α-cristobalite SiO2(101) with 4.9 single silanols per nm², band of the antisymmetric C-H stretch of CH3 bonded to Ga (4 modes per cell) at the reacting site after the step O-H* + GaMe3 → O-GaMe2* + CH4, 1.6 nm² cell / PBEsol (remark: the product may have lower forms) / d_avg of the bonds involved in the stretching mode 1.102 Å
Si(100)-(2×1)-H phase with all dimers doubly occupied as H–Si–Si–H, band of the Si-H stretch of SiH bonded to three Si (one mode per cell) at the reacting site before the step Si-H* + HfCl4 → Si-HfCl3* + HCl, in-plane cell area of 1.2 nm² / PBEsol / d_avg of the bonds involved in the stretching mode 1.506 Å